Calculated properties

With DFT (r2SCAN), we obtain for an O atom (bonded to 2 In and 1 Ga; 2.92 Å from the defect) at an O vacancy (charge 0; the missing O was bonded to 2 In and 2 Ga; nearest metals Ga at 1.6 Å, Ga at 1.7 Å, In at 2.6 Å, In at 2.8 Å and Ga at 3.4 Å) in non-crystalline In-Ga oxide of metal composition In:Ga = 2:1 (remark: such values missed their lab check; a learned potential made the glass; includes a lasting rearrangement of the glass) a ¹⁷O quadrupolar coupling constant C_Q of 5.17 MHz and a quadrupole asymmetry parameter η of 0.16. Calculations on an O atom (bonded to 3 Ga; 3.79 Å from the defect) at an O vacancy holding one H (charge +1; as H on metal; the missing O was bonded to 3 Ga; nearest metals Ga at 1.6 Å, Ga at 2.8 Å, Ga at 3.0 Å, Ga at 3.1 Å and Ga at 3.3 Å) in Ga$_{2}$O$_{3}$ with an amorphous structure with DFT (r2SCAN) (remark: such values missed their lab check; a learned potential made the glass) yield a ¹⁷O quadrupolar coupling constant C_Q of 3.81 MHz and a quadrupole asymmetry parameter η of 0.64. Calculations on an O atom (bonded to 2 In, 1 Ga and 1 Zn; 3.04 Å from the defect) at interstitial H (charge -1; as a hydroxyl; nearest metals Zn at 2.5 Å, Zn at 2.6 Å, Ga at 2.6 Å, Zn at 2.7 Å and Zn at 3.0 Å) in non-crystalline In–Ga–Zn oxide with [In]:[Ga]:[Zn] = 5:1:6 with LAK on r2SCAN geometries (remark: such values missed their lab check; a learned potential made the glass; it may ionize in a larger cell; metals trap two of the electrons, and in HSE06 such forms are almost never as stable as charge +1; includes a lasting rearrangement of the glass) yield a ¹⁷O quadrupolar coupling constant C_Q of 2.43 MHz. Calculations on an O atom (bonded to 2 Ga and 1 Zn; 2.58 Å from the defect) at an O vacancy (charge +2; the missing O was bonded to 2 Ga and 1 Zn; nearest metals Zn at 1.8 Å, Ga at 2.1 Å, Ga at 2.6 Å, Zn at 3.0 Å and Ga at 3.3 Å) in non-crystalline Ga-Zn oxide of metal composition Ga:Zn = 2:1 with DFT (r2SCAN) (remark: such values missed their lab check; a learned potential made the glass) yield a ¹⁷O quadrupolar coupling constant C_Q of 6.34 MHz and a quadrupole asymmetry parameter η of 0.88. Calculations on an O atom (bonded to 1 In and 2 Ga; 2.60 Å from the defect) at an O vacancy holding one H (charge -1; as H on metal; the missing O was bonded to 1 In and 3 Ga; nearest metals Ga at 1.4 Å, Ga at 2.0 Å, Ga at 2.3 Å, In at 3.1 Å and Ga at 3.3 Å) in amorphous In-Ga oxide (In:Ga = 1:2) with LAK on r2SCAN geometries (remark: such values missed their lab check; a learned potential made the glass; metals trap two of the electrons, and in HSE06 such forms are almost never as stable as charge +1) yield a ¹⁷O quadrupolar coupling constant C_Q of 3.99 MHz. Calculations on an O atom (bonded to 4 In; 3.92 Å from the defect) at an O vacancy holding two H (charge 0; as two H on metals; the missing O was bonded to 3 In; nearest metals In at 1.8 Å, In at 2.3 Å, In at 2.4 Å, In at 3.1 Å and In at 3.3 Å) in non-crystalline In-Zn oxide of metal composition In:Zn = 5:1 with HSE06 on r2SCAN geometries (remark: such values missed their lab check; a learned potential made the glass) yield a ¹⁷O quadrupolar coupling constant C_Q of 3.01 MHz. Calculations on an O atom (bonded to 1 In and 2 Ga; 1.61 Å from the defect) at interstitial H (charge +1; as a hydroxyl; nearest metals Ga at 2.4 Å, Ga at 2.5 Å, In at 2.6 Å, Ga at 2.7 Å and In at 3.0 Å) in non-crystalline In–Ga–Zn oxide with [In]:[Ga]:[Zn] = 1:2:1 with DFT (r2SCAN) (remark: such values missed their lab check; a learned potential made the glass) yield a ¹⁷O quadrupolar coupling constant C_Q of 3.61 MHz and a quadrupole asymmetry parameter η of 0.41. With HSE06 on r2SCAN geometries, we obtain for an O atom (bonded to 1 In, 2 Ga and 1 Zn; 2.44 Å from the defect) at interstitial H (charge -1; as a hydroxyl; nearest metals In at 2.4 Å, Ga at 2.5 Å, Ga at 2.7 Å, In at 2.8 Å and In at 2.8 Å) in amorphous In-Ga-Zn oxide (In:Ga:Zn = 1:4:1) (remark: such values missed their lab check; a learned potential made the glass; metals trap two of the electrons, and in HSE06 such forms are almost never as stable as charge +1; includes a lasting rearrangement of the glass) a ¹⁷O quadrupolar coupling constant C_Q of -4.89 MHz. With DFT (r2SCAN), we obtain for an O atom (bonded to 1 Ga and 2 Zn; 2.47 Å from the defect) at interstitial H (charge -1; as H on metal; nearest metals Ga at 1.6 Å, Zn at 2.0 Å, Ga at 3.1 Å, Zn at 3.1 Å and Zn at 3.2 Å) in non-crystalline Ga-Zn oxide of metal composition Ga:Zn = 5:1 (remark: such values missed their lab check; a learned potential made the glass; usually not the lowest form at this charge; includes a lasting rearrangement of the glass) a ¹⁷O quadrupolar coupling constant C_Q of 5.38 MHz and a quadrupole asymmetry parameter η of 0.46. Calculations on an O atom (bonded to 1 Ga and 2 Zn; 3.24 Å from the defect) at an O vacancy holding one H (charge -1; as H on metal; the missing O was bonded to 4 Zn; nearest metals Zn at 1.6 Å, Zn at 1.7 Å, Zn at 1.7 Å, Zn at 2.2 Å and Zn at 3.5 Å) in non-crystalline Ga-Zn oxide of metal composition Ga:Zn = 1:5 with DFT (r2SCAN) (remark: such values missed their lab check; a learned potential made the glass; metals trap two of the electrons, and in HSE06 such forms are almost never as stable as charge +1) yield a ¹⁷O quadrupolar coupling constant C_Q of 4.75 MHz and a quadrupole asymmetry parameter η of 0.66. With HSE06 on r2SCAN geometries, we obtain for an O atom (bonded to 1 In and 2 Ga; 3.34 Å from the defect) at an O vacancy (charge 0; the missing O was bonded to 3 In and 1 Ga; nearest metals In at 1.5 Å, In at 2.4 Å, Ga at 2.5 Å, In at 2.6 Å and In at 2.8 Å) in non-crystalline In-Ga oxide of metal composition In:Ga = 3:1 (remark: such values missed their lab check; a learned potential made the glass; it may ionize in a larger cell; includes a lasting rearrangement of the glass) a ¹⁷O quadrupolar coupling constant C_Q of 5.87 MHz. Calculations on an O atom (neighbours Zn at 2.04 Å (which has 4 O), In at 2.07 Å (5 O), In at 2.11 Å (5 O), Zn at 2.15 Å (4 O); 3.03 Å from the defect) at interstitial H (charge -1; as H on metal; nearest metals Zn at 1.6 Å, Zn at 2.4 Å, In at 2.7 Å, In at 3.3 Å and In at 3.4 Å) in non-crystalline In-Zn oxide of metal composition In:Zn = 2:1 with LAK on r2SCAN geometries (remark: such values missed their lab check; a learned potential made the glass; usually not the lowest form at this charge) yield a ¹⁷O quadrupolar coupling constant C_Q of 2.86 MHz and a quadrupole asymmetry parameter η of 0.72. With HSE06 on r2SCAN geometries, we obtain for an O atom (bonded to 3 Ga; 2.44 Å from the defect) at an O vacancy (charge +2; the missing O was bonded to 1 In and 3 Ga; nearest metals Ga at 2.2 Å, Ga at 2.3 Å, Ga at 2.3 Å, In at 2.7 Å and Ga at 3.0 Å) in non-crystalline In-Ga oxide of metal composition In:Ga = 1:1 (remark: such values missed their lab check; a learned potential made the glass) a ¹⁷O quadrupolar coupling constant C_Q of 6.73 MHz. With DFT (r2SCAN), we obtain for an O atom (bonded to 1 In and 2 Ga; 3.25 Å from the defect) at interstitial H (charge +1; as a hydroxyl; nearest metals Ga at 2.4 Å, Ga at 2.6 Å, Ga at 2.7 Å, In at 2.8 Å and In at 2.9 Å) in non-crystalline In-Ga oxide of metal composition In:Ga = 1:5 (remark: such values missed their lab check; a learned potential made the glass) a ¹⁷O quadrupolar coupling constant C_Q of 5.05 MHz and a quadrupole asymmetry parameter η of 0.79. With DFT (r2SCAN), we obtain for an O atom (bonded to 2 Ga and 1 Zn; 3.03 Å from the defect) at an O vacancy (charge 0; the missing O was bonded to 2 Ga and 2 Zn; nearest metals Ga at 1.5 Å, Zn at 1.6 Å, Zn at 2.3 Å, Ga at 2.7 Å and Ga at 3.5 Å) in amorphous In-Ga-Zn oxide (In:Ga:Zn = 1:3:6) (remark: such values missed their lab check; a learned potential made the glass) a ¹⁷O quadrupolar coupling constant C_Q of 3.62 MHz and a quadrupole asymmetry parameter η of 0.75. Calculations on an O atom (bonded to 1 In, 2 Ga and 1 Zn; to 1 In and 2 Ga without the defect; 2.64 Å from the defect) at interstitial H (charge -1; as H on metal; nearest metals Ga at 1.7 Å, Zn at 1.7 Å, Ga at 2.5 Å, In at 3.5 Å and In at 3.6 Å) in non-crystalline In–Ga–Zn oxide with [In]:[Ga]:[Zn] = 2:3:1 with LAK on r2SCAN geometries (remark: such values missed their lab check; a learned potential made the glass; usually not the lowest form at this charge; includes a lasting rearrangement of the glass; the sign means little, as η is near 1) yield a ¹⁷O quadrupolar coupling constant C_Q of 1.74 MHz. With DFT (r2SCAN), we obtain for an O atom (of a hydroxyl; neighbours Ga at 1.88 Å (which has 5 O), Zn at 2.02 Å (4 O); H at 0.994 Å; 0.99 Å from the defect) at interstitial H (charge +1; as a hydroxyl; nearest metals Zn at 2.2 Å, Ga at 2.3 Å, Zn at 2.4 Å, Zn at 2.6 Å and Ga at 2.6 Å) in amorphous Ga-Zn oxide (Ga:Zn = 1:1) (remark: such values missed their lab check; a learned potential made the glass; the sign means little, as η is near 1) a ¹⁷O quadrupolar coupling constant C_Q of -4.95 MHz and a quadrupole asymmetry parameter η of 0.94. Calculations on an O atom (bonded to 2 Ga and 1 Zn; to 3 Ga and 1 Zn without the defect; 2.89 Å from the defect) at interstitial H (charge +1; as a hydroxyl; nearest metals Zn at 2.2 Å, Zn at 2.4 Å, In at 2.6 Å, Zn at 2.6 Å and Ga at 2.9 Å) in non-crystalline In–Ga–Zn oxide with [In]:[Ga]:[Zn] = 1:3:2 with HSE06 on r2SCAN geometries (remark: such values missed their lab check; a learned potential made the glass; the sign means little, as η is near 1) yield a ¹⁷O quadrupolar coupling constant C_Q of -3.15 MHz. With DFT (r2SCAN), we obtain for an O atom (bonded to 4 In; 3.36 Å from the defect) at interstitial H (charge +1; as a hydroxyl; nearest metals In at 2.5 Å, In at 2.5 Å, In at 2.6 Å, In at 3.1 Å and Ga at 3.3 Å) in non-crystalline In–Ga–Zn oxide with [In]:[Ga]:[Zn] = 3:2:1 (remark: such values missed their lab check; a learned potential made the glass) a ¹⁷O quadrupolar coupling constant C_Q of 2.17 MHz and a quadrupole asymmetry parameter η of 0.42. Calculations on an O atom (bonded to 1 In, 1 Ga and 1 Zn; 3.62 Å from the defect) at an O vacancy with one H 4.0 Å away (charge -1; as H on metal; the missing O was bonded to 1 In, 1 Ga and 1 Zn; the metals nearest to the vacant site are Ga at 1.4 Å, In at 1.7 Å, Zn at 2.2 Å, Zn at 3.3 Å and In at 3.5 Å) in InGaZnO$_{4}$ with an amorphous structure with HSE06 on r2SCAN geometries (remark: such values missed their lab check; a learned potential made the glass; metals trap two of the electrons, and in HSE06 such forms are almost never as stable as charge +1) yield a ¹⁷O quadrupolar coupling constant C_Q of 4.74 MHz. With HSE06 on r2SCAN geometries, we obtain for an O atom (bonded to 4 In; 2.67 Å from the defect) at an O vacancy holding one H (charge -1; as H on metal; the missing O was bonded to 4 In; nearest metals In at 1.8 Å, In at 2.1 Å, In at 2.5 Å, In at 2.5 Å and Ga at 3.4 Å) in non-crystalline In–Ga–Zn oxide with [In]:[Ga]:[Zn] = 4:1:1 (remark: such values missed their lab check; a learned potential made the glass; it may ionize in a larger cell; metals trap two of the electrons, and in HSE06 such forms are almost never as stable as charge +1; the sign means little, as η is near 1) a ¹⁷O quadrupolar coupling constant C_Q of -1.76 MHz. With DFT (r2SCAN), we obtain for an O atom (bonded to 1 Ga and 2 Zn; 3.83 Å from the defect) at interstitial H (charge -1; as a hydroxyl; nearest metals Ga at 2.4 Å, Ga at 2.5 Å, Zn at 2.8 Å, Ga at 2.8 Å and Zn at 3.3 Å) in amorphous Ga-Zn oxide (Ga:Zn = 1:2) (remark: such values missed their lab check; a learned potential made the glass; it may ionize in a larger cell; metals trap two of the electrons, and in HSE06 such forms are almost never as stable as charge +1; includes a lasting rearrangement of the glass) a ¹⁷O quadrupolar coupling constant C_Q of 5.49 MHz and a quadrupole asymmetry parameter η of 0.11. Calculations on an O atom (bonded to 1 In, 1 Ga and 2 Zn; 3.05 Å from the defect) at an O vacancy (charge +2; the missing O was bonded to 2 In, 1 Ga and 1 Zn; nearest metals In at 2.3 Å, Zn at 2.5 Å, Ga at 2.8 Å, In at 2.8 Å and Ga at 3.0 Å) in non-crystalline In–Ga–Zn oxide with [In]:[Ga]:[Zn] = 1:1:2 with LAK on r2SCAN geometries (remark: such values missed their lab check; a learned potential made the glass; the sign means little, as η is near 1) yield a ¹⁷O quadrupolar coupling constant C_Q of -4.02 MHz.